Calculated properties

formula	space group	theory	mean atomic volume [Å3/atom]
cubic Cd<sub>3</sub>PbTe<sub>4</sub>	Pm-3m, No. 221	MS1	29.2